DFT results

gas-phase dissociative electron attachment e⁻ + BH(NHMe)2 → B(NHMe)2 + H⁻ | PBE0-D3(BJ)//ωB97X-D3(BJ) (remark: not checked against measurements) | minimum energy thermochemically required for the reaction at 0 K 3.80 eV
dissociative (e,2e) reaction of gas-phase Ge(GeH3)Cl3 leading to neutral Ge(GeH3)Cl2 and the Cl⁺ ion | B2GP-PLYP-D3(BJ)//ωB97X-D3(BJ) (remark: not checked against measurements) | minimum energy thermochemically required for the reaction at 0 K 16.72 eV
electron-induced dipolar dissociation of gaseous C2F5CH=CH2 into F⁻ and CH2CHCF2CF2⁺, parent molecule: 3,3,4,4,4-pentafluoro-1-butene | B2GP-PLYP-D3(BJ)//ωB97X-D3(BJ) (remark: not checked against measurements) | minimum energy thermochemically required for the reaction at 0 K 10.25 eV
gas-phase dissociative ionization e⁻ + ZnMePh → ZnMe + Ph⁺ + 2 e⁻ | B2GP-PLYP-D3(BJ)//ωB97X-D3(BJ) (remark: not checked against measurements) | minimum energy thermochemically required for the reaction at 0 K 11.75 eV
IO⁺ formation from gas-phase HOI (e⁻ + HOI → IO⁺ + H + 2e⁻) | ωB97M-V//ωB97X-D3(BJ) (remark: not checked against measurements) | minimum energy thermochemically required for the reaction at 0 K 13.95 eV
the gas-phase dissociative ionization e⁻ + C2H5F → C2H5 + F⁺ + 2 e⁻, parent molecule: fluoroethane | PBE0-D3(BJ)//ωB97X-D3(BJ) | minimum energy thermochemically required for the reaction at 0 K 22.12 eV
gas-phase dissociative ionization e⁻ + SiCpH → SiH + Cp⁺ + 2 e⁻ | r2SCAN-D4//ωB97X-D3(BJ) (remark: not checked against measurements) | minimum energy thermochemically required for the reaction at 0 K 11.21 eV
gas-phase ion-pair formation e⁻ + GaMe(PH3) → Ga(PH3)⁺ + CH3⁻ + e⁻ | r2SCAN-D4//ωB97X-D3(BJ) (remark: not checked against measurements) | minimum energy thermochemically required for the reaction at 0 K 7.97 eV